Calculated properties

Y₅Te₇ in C2/m, #12; Meep, on r²SCAN+rVV10; dense-line contrast of the mask 95.1 %; mask-induced best-focus difference between two pitches 7.1 nm
AgZn₂AlSe₄ in I4̄2m, #121; hybrid DFT (HSE06); E_form -0.81 eV/atom
CdBe₄Te₅ in I4̄m2, #119; HSEsol; computed E_gap 2.34 eV
NiPtSi₂ (111) surface in Pmc2₁, #26, no spin; DFT (r2SCAN); γ_surf 1.62 J/m²